We ran ωB97M-V//r²SCAN+rVV10 on H2 adsorbed on a-SiO2 (4.1 OH/nm²) bearing O-WF5* from O-H* + WF6 → O-WF5* + HF (in-plane cell area 1.45 nm²) (remark: not checked against measurements; one patch of a glass that a learned potential made; the reference surface relaxed to a lower form; the slab has a lower form) and found that its molecular adsorption energy (negative if bound) is -0.06 eV.
When tetrakis(dimethylamido)hafnium adsorbed on a full inhibitor layer of HCOOH (bound by HCOOH → CHO2* + ½ H2; 7.4 per nm²) on bare W(110) (1.48 nm² cell) is calculated with r²SCAN+rVV10 (remark: not checked against measurements), the molecular adsorption energy (negative if bound) is -1.22 eV.
When Mo(CO)6 adsorbed on a full inhibitor layer of benzenethiol (bound by PhSH + NH2* → C6H5S* + NH3; 3.4 per nm²), less one molecule per cell, on a-Si3N4 with 4.3 NH2/nm² and 4.3 NH/nm² (in-plane cell area 1.16 nm²) is calculated with ωB97M-V//r²SCAN+rVV10 (remark: not checked against measurements; one patch of a glass that a learned potential made; the slab has a lower form), the molecular adsorption energy (negative if bound) is -0.52 eV.
When RuO4 adsorbed on a full inhibitor layer of butanal (bound by butanal → C4H7O* + ½ H2; 3.8 per nm²) on bare Ru(0001) (1.57 nm² cell) is calculated with rev-vdW-DF2//r²SCAN+rVV10 (remark: not checked against measurements; it binds more strongly between the inhibitors; the adsorbed precursor is ionized, so this holds only at about one per cell), the molecular adsorption energy (negative if bound) is -0.91 eV.